{"compound": "trigonal ScLuAl2O6", "space_group": "P-3m1", "method": "DFT-PBE", "remark": "without LO-TO splitting", "highest Γ-point phonon frequency [cm-1]": 783}
{"compound": "GaAl2N3", "space_group": "Cmc21", "method": "DFT-PBE", "remark": "without LO-TO splitting", "highest Γ-point phonon frequency [cm-1]": 706}